Computed values

When monoclinic Hf$_{2}$ZrTaGaSi (C2, monoclinic) is calculated with r2SCAN, the density is 10.90 g/cm³, the cohesive energy is 6.25 eV/atom and the states at Fermi level is 0.377 per eV per atom.
We ran r2SCAN+rVV10 on hexagonal Ga(CO$_{3}$)F (P6$_{3}$/m, hexagonal) and found that its volume is 12.7 Å³/atom.
We ran r2SCAN+rVV10 on BaMn2Te2S (Pmmn) and found that its energy of formation is -1.24 eV/atom.
We ran r2SCAN on orthorhombic Ca$_{2}$As$_{2}$O$_{7}$ (dicalcium diarsenate) (Imma, orthorhombic) and found that its bulk modulus is 178 GPa.
When MgInZrN3 (P2/c) is calculated with r2SCAN, the net moment is 0.00 μB/atom.
We ran r2SCAN on triclinic PdB$_{3}$ (P-1, triclinic) and found that its volume is 9.4 Å³/atom.
We ran r2SCAN+rVV10 on rhombohedral Rh$_{2}$Se$_{3}$ (R-3c, rhombohedral) and found that its net moment is 0.00 μB/atom.
We ran r2SCAN+U on trigonal FeGaAlRhO$_{6}$ (P3m1, trigonal) and found that its gain of a spin spiral over the lowest collinear order is 19.3 meV per magnetic atom, its twist of the spin spiral is 763 ° per nm, its period of the spin spiral is 5 Å and its angle from collinear of the spiral's nearest spins that turn is 60 °.
When tetragonal Mn$_{2}$AlSi (I4/mmm, tetragonal) is calculated with r2SCAN, the density is 5.32 g/cm³, the cohesive energy is 3.99 eV/atom and the states at Fermi level is 0.618 per eV per atom.
When the (100) surface of tetragonal FeS$_{2}$ (ferrous disulfide) (I-42d, tetragonal) is calculated with r2SCAN+rVV10, the surface energy is 0.17 J/m2.
When tetragonal BaFeRuGe$_{2}$ (I-4m2, tetragonal) is calculated with r2SCAN, the net moment is 0.49 μB/atom.
When Nb2HgZn2Al2Si2 (Amm2) is calculated with r2SCAN, the volume is 16.4 Å³/atom.
When monoclinic Mg$_{2}$VO$_{4}$ (Cm, monoclinic) (compare: mixture) is calculated with LDA, the volume in LDA is 9.99 Å³ per atom, the formation energy in LDA is -2.775 eV per atom and the largest moment on an atom in LDA is 0.77 μB.
We ran r2SCAN+rVV10 on rhombohedral Sc$_{3}$RhO$_{6}$ (R-3, rhombohedral) and found that its net moment is 0.00 μB/atom.
When triclinic HgSiSF$_{6}$ (P-1, triclinic) is calculated with HSE06, the calculated band gap is 1.92 eV.
When AuInMoS4 (P1) is calculated with r2SCAN+rVV10, the net moment is 0.00 μB/atom.
When Ca2ZnIrO6 (#14) is calculated with r2SCAN, the energy of formation is -2.02 eV/atom.
We ran r2SCAN+rVV10 on orthorhombic YMg$_{3}$AsP$_{2}$ (Pnma, orthorhombic) and found that its density is 3.12 g/cm³, its energy above competing phases is 85 meV/atom and its cohesive energy is 3.87 eV/atom.
We ran r2SCAN on tetragonal FeCoIrPt (P4/mmm, tetragonal) and found that its magnetisation μ0M in r2SCAN is 0.00 T.
When the monoclinic In$_{2}$Cr$_{2}$O$_{7}$ (11-1) surface (Cc, monoclinic) is calculated with r2SCAN (remark: may be polar), the surface energy is 1.08 J/m2.
We ran r2SCAN on orthorhombic Sr$_{2}$SnWO$_{6}$ (Cmc2$_{1}$, orthorhombic) and found that its calculated least direct gap is 2.18 eV.
We ran r2SCAN on tetragonal Ga$_{5}$Si (P4/mmm, tetragonal) and found that its density is 5.42 g/cm³, its energy above competing phases is 150 meV/atom, its cohesive energy is 2.99 eV/atom and its states at Fermi level is 0.39 per eV per atom.
When tetragonal Bi$_{3}$O$_{2}$SeSCl (I4mm, tetragonal) is calculated with r2SCAN+rVV10, the energy of formation is -1.04 eV/atom.
We ran r2SCAN+rVV10 on tetragonal PbWS$_{4}$ (I4$_{1}$/a, tetragonal) and found that its net moment is 0.00 μB/atom.